{"compound": "(0001)-oriented 4H-copper surface", "space_group": "P6_3/mmc, hexagonal", "system": "film 4.1 angstroms in thickness", "observed": "Cu (Fm-3m): mean surface energy 1.65 J/m² (solid-vapour)", "method": "EAM (force field)", "specific surface energy [J/m2]": 1.18}
{"compound": "(10-10)-oriented ScNbC2 surface", "space_group": "R-3m, rhombohedral", "system": "film 5.5 angstroms in thickness", "method": "DFT (PBEsol)", "specific surface energy [J/m2]": 3.83}
{"compound": "(010)-oriented MgAl5 surface", "space_group": "C2/m, monoclinic", "system": "film 7.3 angstroms in thickness", "method": "DFT (PBEsol)", "specific surface energy [J/m2]": 1.04}
{"compound": "In2S3", "space_group": "R-3c", "system": "(0001) surface, 8.9 Å film", "method": "MACE-MPA-0 (machine-learned potential)", "specific surface energy [J/m2]": 0.00}
{"compound": "niobium arsenide (NbAs)", "space_group": "I4_1md, tetragonal", "system": "(100) facet, film 5.2 angstroms in thickness", "method": "PET-OMat-S (machine-learned potential)", "remark": "doubtful: the cell's symmetry or starting geometry may have kept it from a lower structure", "specific surface energy [J/m2]": 2.17}
{"compound": "aluminum (Al)", "space_group": "R-3m, rhombohedral", "system": "(10-11) facet, film 5.8 angstroms in thickness", "observed": "Al (fcc, Fm-3m): mean surface energy 1.169 J/m² (polycrystal, ultrasonic measurement)", "method": "PET-OMat-S (machine-learned potential)", "specific surface energy [J/m2]": 0.70}
{"compound": "(100)-oriented CoFe surface", "space_group": "Cmmm, orthorhombic", "system": "film 4.2 angstroms in thickness", "method": "MACE-MPA-0 (machine-learned potential)", "specific surface energy [J/m2]": 2.56}
{"compound": "(11-20)-oriented Ga2AlP2As surface", "space_group": "P3m1, trigonal", "system": "film 3.9 angstroms in thickness", "method": "DFT (PBE)", "specific surface energy [J/m2]": 0.56}
{"compound": "(001)-oriented rock-salt scandium mononitride surface", "system": "film 13.5 angstroms in thickness", "method": "DFT (PBE)", "remark": "doubtful: it includes the strain energy of another functional's geometry", "specific surface energy [J/m2]": 1.23}
{"compound": "(11-20)-oriented Mg2Sb3 surface", "space_group": "P-3m1, trigonal", "system": "film 7.2 angstroms in thickness", "method": "r2SCAN meta-GGA", "remark": "doubtful: it includes the strain energy of another functional's geometry", "specific surface energy [J/m2]": 0.39}
{"compound": "(010)-oriented ordered TaW1.5Mo0.5 surface", "space_group": "Cmm2, orthorhombic", "system": "film 9.1 angstroms in thickness", "method": "DFT (PBEsol)", "specific surface energy [J/m2]": 3.13}
{"compound": "(110)-oriented TiMoSi4 surface", "space_group": "F222, orthorhombic", "system": "film 8.2 angstroms in thickness", "method": "DFT (PBEsol)", "remark": "doubtful: it includes the strain energy of another functional's geometry", "specific surface energy [J/m2]": 2.59}
{"compound": "(10-10)-oriented TiNbRu4Al2 surface", "space_group": "R-3m, rhombohedral", "system": "film 5.0 angstroms in thickness", "method": "DFT (PBE)", "remark": "doubtful: it includes the strain energy of another functional's geometry", "specific surface energy [J/m2]": 2.67}
{"compound": "Ni2B", "space_group": "I4/mcm", "system": "(100) surface, 7.5 Å film", "method": "DFT (PBE)", "specific surface energy [J/m2]": 2.62}
{"compound": "(11-20)-oriented TiCuAl3 surface", "space_group": "P3m1, trigonal", "system": "film 6.2 angstroms in thickness", "method": "PET-OMat-S (machine-learned potential)", "specific surface energy [J/m2]": 1.26}
{"compound": "(11-20)-oriented HfSn surface", "space_group": "R-3m, rhombohedral", "system": "film 9.6 angstroms in thickness", "method": "PET-MAD-S 1.6 (machine-learned potential)", "specific surface energy [J/m2]": 1.33}
{"compound": "(0001)-oriented hcp thallium metal surface", "system": "film 8.3 angstroms in thickness", "observed": "Tl (phase not stated): mean surface energy 0.56 J/m² (553 K)", "method": "DFT (PBEsol)", "remark": "doubtful: it includes the strain energy of another functional's geometry", "specific surface energy [J/m2]": 0.41}
{"compound": "Al2PAs", "space_group": "P3m1", "system": "(11-20) surface, 9.8 Å film", "method": "PET-MAD-S 1.6 (machine-learned potential)", "specific surface energy [J/m2]": 0.82}
{"compound": "(110)-oriented half-Heusler NiMnSb surface", "space_group": "F-43m, cubic", "system": "film 4.2 angstroms in thickness", "method": "DFT (PBE)", "specific surface energy [J/m2]": 1.16}
{"compound": "(110)-oriented NbRuCoAl surface", "space_group": "P4mm, tetragonal", "system": "film 8.7 angstroms in thickness", "method": "r2SCAN meta-GGA", "remark": "doubtful: it includes the strain energy of another functional's geometry", "specific surface energy [J/m2]": 1.89}
{"compound": "(110)-oriented rutile germania surface", "system": "film 9.4 angstroms in thickness", "method": "r2SCAN meta-GGA", "specific surface energy [J/m2]": 1.27}
{"compound": "(10-10)-oriented δ′-niobium mononitride surface", "space_group": "P6_3/mmc, hexagonal", "system": "film 7.7 angstroms in thickness", "method": "optB88-vdW", "remark": "doubtful: it includes the strain energy of another functional's geometry", "specific surface energy [J/m2]": 2.50}
{"compound": "CuPt-ordered InGaAs2", "space_group": "R3m", "system": "(11-20) surface, 4.2 Å film", "method": "DFT (PBE)", "specific surface energy [J/m2]": 0.36}
{"compound": "CuPt-ordered GaAlAs2", "space_group": "R3m", "system": "(11-20) surface, 6.0 Å film", "method": "DFT (PBEsol)", "specific surface energy [J/m2]": 0.80}